* Mn_4 on clean GaN(10-10), no chemical reaction with the support: PBEsol (remark: the same calculation in r2SCAN+rVV10 missed its lab check; a much lower form may have been missed; the flat form isn't level) energy of the heaped or upright form less the flat-lying form 0.99 eV